PBEsol gives the (21-31) surface of Ta5Si3N [P63/mcm] a surface energy of 2.53 J/m².
r2SCAN gives the (116) surface of MgPd2Cu [I4/mmm] a surface energy of 1.54 J/m².
r²SCAN+rVV10 predicts that the (11-21) surface of 8H-SiC [P63mc] (remark: may be polar) has a surface energy of 3.62 J/m². As measured, SiC (phase not stated) has a mean surface energy of 2.8 J/m² (ceramic).
r2SCAN predicts that Au4Pd3La2 (001) [Cmcm] has a surface energy of 1.01 J/m².
r2SCAN gives the (11-20) surface of PdAg6 [R-3m] a surface energy of 1.00 J/m².
r2SCAN predicts that Zr3P (111) [P4_2/n] has a surface energy of 1.87 J/m².
r2SCAN predicts that the (210) surface of LaIr2Al9 [I41/amd] has a surface energy of 1.24 J/m².
r2SCAN predicts that the (112) surface of TaGa3 [I4/mmm] has a surface energy of 1.24 J/m².
r2SCAN gives the (310) surface of A15 Mo3Ga [Pm-3n] a surface energy of 2.93 J/m².
r2SCAN predicts that SnRu2U2 (100) [P4/mbm] has a surface energy of 1.41 J/m².
r²SCAN+rVV10 gives ZnCuAgGeSe4 (102) [I-4] a surface energy of 0.55 J/m².
r2SCAN predicts that the (10-1) surface of ScGa3N4 [Cm] has a surface energy of 1.66 J/m².
PBEsol gives L12 SnPd3 (111) [Pm-3m] a surface energy of 1.43 J/m².
r2SCAN predicts that MoWZr (001) [Imma] has a surface energy of 3.07 J/m².
r²SCAN+rVV10 gives SnTe5 (01-13) [P-3m1] a surface energy of 0.31 J/m².
r2SCAN predicts that InAg3Ba2 (11-2) [Cm] has a surface energy of 0.53 J/m².
r2SCAN predicts that Mo4TaSi3 (112) [I4/mcm] has a surface energy of 2.36 J/m².
r2SCAN gives VTa9O25 (211) [I-4] (remark: may be polar) a surface energy of 1.43 J/m².
r2SCAN predicts that the (010) surface of Ti7SiO16 [Pc] has a surface energy of 1.82 J/m².
r2SCAN predicts that Y4N3 (201) [C2/m] has a surface energy of 1.30 J/m².
r²SCAN+D4 gives PtTeSe (0001) [P3m1] a surface energy of 0.24 J/m².
r2SCAN predicts that V3K2O8 (100) [P4bm] has a surface energy of 0.67 J/m².
r2SCAN predicts that the (11-20) surface of Fe5Si [P-3m1] has a surface energy of 2.27 J/m².
r²SCAN+D4 predicts that 1T-tantalum(IV) telluride (0001) [P-3m1] has a surface energy of 0.15 J/m².
r2SCAN predicts that the (111) surface of Nb6PdPt [Pm-3] has a surface energy of 2.47 J/m².
r²SCAN+rVV10 predicts that In2BeSe4 (101) [I-42m] has a surface energy of 0.65 J/m².
r2SCAN predicts that MnCd7Cu16Si8S32 (010) [Cm] has a surface energy of 0.63 J/m².
r2SCAN gives AgPd2Ba6 (0001) [P-31m] a surface energy of 0.34 J/m².
PBEsol gives Sn6PdSr2 (001) [Cmce] a surface energy of 0.78 J/m².
r²SCAN+rVV10 gives B1 indium(III) arsenide (110) a surface energy of 0.72 J/m². Experiment gives InAs (F-43m) a surface energy of 0.43 J/m² (single crystal, (110) face, indentation).
r2SCAN gives AlMn6Si (10-2) [C2/m] a surface energy of 1.83 J/m².
r2SCAN predicts that GaCo3Fe2 (11-21) [P-3m1] has a surface energy of 2.59 J/m².